Calculated properties

BSi2As (1 1 0) (space group I-42d, no. 122), 9.0 Å thick film / r2SCAN / ⟨dNN⟩ 2.055 Å / geometric slab thickness excluding atomic radii 7.687 Å / shortest interatomic distance d_min 1.895 Å
BiTeS (0 0 1) (space group C2/m, no. 12), 22.5 Å thick film / PBEsol / ⟨dNN⟩ 2.653 Å / geometric slab thickness excluding atomic radii 19.84 Å / shortest interatomic distance d_min 2.546 Å
Co3Ni3Cu (0001) (space group P6_3/m, no. 176), 10.0 Å thick film / r2SCAN / ⟨dNN⟩ 2.430 Å / geometric slab thickness excluding atomic radii 8.285 Å / shortest interatomic distance d_min 2.413 Å
In2PBi (1 1 0) (space group I-42d, no. 122), 6.7 Å thick film / r2SCAN / ⟨dNN⟩ 2.634 Å / geometric slab thickness excluding atomic radii 5.364 Å / shortest interatomic distance d_min 2.521 Å
HfVS2Se2 (space group Pm), sheet, 1 layer / r²SCAN+D3(BJ) / ⟨dNN⟩ 2.469 Å / distance between the outermost atomic planes 3.058 Å / lattice constant a 3.525 Å / cell parameter along the b axis 6.108 Å
Ti3Ir2Ge3 (10-10) (space group P-62m, no. 189), 18.3 Å thick film / r2SCAN / ⟨dNN⟩ 2.577 Å / geometric slab thickness excluding atomic radii 16.25 Å / shortest interatomic distance d_min 2.506 Å
WAs2 (0 1 0) (space group C2/m, no. 12), 9.9 Å thick film / r2SCAN / ⟨dNN⟩ 2.541 Å / geometric slab thickness excluding atomic radii 8.631 Å / shortest interatomic distance d_min 2.436 Å
NpPt (space group Cmcm), (010) surface, 10.3 Å film / PBEsol / ⟨dNN⟩ 2.854 Å / geometric slab thickness excluding atomic radii 7.967 Å / shortest interatomic distance d_min 2.808 Å